First-principles data

According to r²SCAN, Be3 N3 Sc1 [P-31m] has a density of 3.25 g/cm^3 and a cohesive energy (E_coh) of 5.60 eV/atom. At the r2SCAN+D4 level, Ga1 Ge1 Pt2 Se8 [C2/m] shows a density of 7.53 g/cm^3, an E_compound − E_competing phases of 58 meV per atom and a total DOS at the Fermi energy of 0.29 per eV per atom. At the r²SCAN level, LuYSc2O6 [R-3] shows a density of 5.83 g/cm^3, an E_compound − E_competing phases of 55 meV per atom and a cohesive energy (E_coh) of 7.16 eV/atom. According to r²SCAN, Cu3 Pb1 [P4/nmm] has a density of 9.91 g/cm^3, an E_compound − E_competing phases of 110 meV per atom, a cohesive energy (E_coh) of 3.52 eV/atom and a total DOS at the Fermi energy of 0.42 per eV per atom. At the r²SCAN level, Ac1 O4 Ta1 [I41/a] shows a density of 8.54 g/cm^3, an E_compound − E_competing phases of 25 meV per atom and a cohesive energy (E_coh) of 7.31 eV/atom. According to r²SCAN, Ba5 O2 Sb2 [P4/mmm] has a density of 5.27 g/cm^3, an E_compound − E_competing phases of 38 meV per atom and a cohesive energy (E_coh) of 4.30 eV/atom. At the rev-vdW-DF2 level, C2 Se1 Y4 [R-3m] shows a density of 5.06 g/cm^3, an E_compound − E_competing phases of 19 meV per atom and a total DOS at the Fermi energy of 0.43 per eV per atom. At the r²SCAN level, Nb3 O6 Sr1 [P-6] shows a density of 5.37 g/cm^3, an E_compound − E_competing phases of 84 meV per atom, a cohesive energy (E_coh) of 6.61 eV/atom and a total DOS at the Fermi energy of 0.19 per eV per atom. According to r²SCAN, CaB2C2 [P4/mbm] has a density of 2.67 g/cm^3, a cohesive energy (E_coh) of 6.35 eV/atom and a total DOS at the Fermi energy of 0.109 per eV per atom. According to r²SCAN, Li3 Sn1 [Fm-3m] has a density of 3.27 g/cm^3, an E_compound − E_competing phases of 16 meV per atom, a cohesive energy (E_coh) of 2.41 eV/atom and a total DOS at the Fermi energy of 0.32 per eV per atom. In experiments on AlP3O9 (Cc), the density is 2.9 g/cm³ (monoclinic, single crystal, direct density measurement). At the r²SCAN level, C-type AlP3O9 [Cc] shows a density of 2.94 g/cm^3, an E_compound − E_competing phases of -89 meV per atom and a cohesive energy (E_coh) of 5.57 eV/atom. Experiment gives Ag1 Ga1 Te2 (I-42d) a cohesive energy of 2.81 eV per atom (heat of atomization). Experiment gives Ag1 Ga1 Te2 (chalcopyrite, I-42d) a density of 6.05 g/cm³ (X-ray). According to r2SCAN+rVV10, Ag1 Ga1 Te2 [P-4m2] has a density of 5.95 g/cm^3, an E_compound − E_competing phases of 32 meV per atom and a cohesive energy (E_coh) of 3.07 eV/atom.